DFT results

| Compound | measured | Method | Remark | Result |
|---|---|---|---|---|
| I4_1md NbAs(101)/I4_1/amd ThSiO4(100) interface | - | r²SCAN+rVV10 | this method failed a lab check: work of separation | work of separation per unit area 1.50 J/m² |
| junction between LaScO3 and KTaO3, (001) orientation, at the in-plane lattice constant of GdScO3 | - | a dielectric-dependent hybrid+SOC | - | barrier height for holes going from LaScO3 to KTaO3 0.170 eV; calculated energy gap of LaScO3 6.209 eV; calculated energy gap of KTaO3 3.798 eV |
| Pnma SrHfO3(010)/Im-3 IrAs3(100) interface | - | r²SCAN+rVV10 | - | work of separation per unit area 0.92 J/m²; minimum atom–atom distance between film and substrate 1.84 Å; dipole potential step across the interface -2.77 eV |
| Pnma Sb2Se3(101) on P-43m Cu3NbS4(110) | - | r²SCAN+rVV10 | - | minimum atom–atom distance between film and substrate 2.31 Å |
| a-Nb2O5/single-layer WSe2 | - | r²SCAN with hybrid band edges | a learned potential made the glass; this method failed its lab check | conduction-edge offset (Nb2O5 relative to WSe2) -0.594 eV; valence-edge offset (hole barrier) 4.099 eV |
| a-ZrO2 with a crystalline Ti3TaC4 overlayer, with 7 interfacial O atoms per nm² | - | r2SCAN meta-GGA | a learned potential made the glass | electrode work function (WF) after interface cleavage 5.468 eV |
| junction between YScO3 and AgTaO3, (001) orientation, at the in-plane lattice constant of SrTiO3 | - | a dielectric-dependent hybrid+SOC | - | barrier height for holes going from YScO3 to AgTaO3 -0.691 eV; calculated energy gap of YScO3 6.835 eV; calculated energy gap of AgTaO3 3.285 eV |
| amorphous SiO2/largely crystalline HfO2 with an oxide layer of In | - | r²SCAN with HSE06's opening | a learned potential made the glass | calculated slab band gap 3.833 eV |
| I4/mmm In(110) on P42/ncm AuI(001) | - | r²SCAN+rVV10 | this method failed a lab check: work of separation | work of separation per unit area 0.28 J/m² |
| P-3m1 HfS2(0001) on P21/m V2O5(001) | - | r²SCAN+rVV10 with HSE06 band edges | - | barrier height for holes going from HfS2 to V2O5 2.26 eV; barrier height for electrons going from V2O5 to HfS2 1.27 eV |
| Fm-3m SrS(100) on R3m InGaZnO4(11-20) | - | r²SCAN+rVV10 with HSE06 band edges | - | barrier height for holes going from SrS to InGaZnO4 0.84 eV; barrier height for electrons going from InGaZnO4 to SrS 1.27 eV |
| a-HfO2 with a crystalline PdTc overlayer, with 4.5 interfacial O atoms per nm² | - | r2SCAN meta-GGA | a learned potential made the glass; this method failed its lab check | effective workfunction Φ_eff 5.156 eV |
| F-43m GaSb(100) on F-43m InP(100), lattice match 2 | - | r²SCAN+rVV10 | this method missed its lab check | barrier height for electrons going from InP to GaSb 0.23 eV |
| ZrB2 on 6H-SiC(0001) | - | r²SCAN with HSE06 band edges | this method failed its lab check | electron injection barrier 0.85 eV; hole injection barrier 2.06 eV |
| P-4m2 InGaP2(100) [zincblende (110)] on F-43m GaAs(110) | the interface of Ga0.5In0.5P with GaAs: valence band offset 262 meV (GaAs's edge is the higher, film, lattice-matched, from band gap difference of 483 meV minus measured conduction band offset, infrared intersubband absorption), conduction band offset 221 meV (Ga0.5In0.5P's edge is the higher, film, lattice-matched, from well depth fitted to low-temperature absorption spectrum, infrared intersubband absorption) | HSE06 hybrid DFT | not checked against measurements | barrier height for holes going from InGaP2 to GaAs -0.37 eV; barrier height for electrons going from GaAs to InGaP2 0.09 eV |
| crystalline MoTaC2 on amorphous ZrO2 | - | r²SCAN with HSE06 band edges | a learned potential made the glass; doubtful | hole injection barrier 3.779 eV |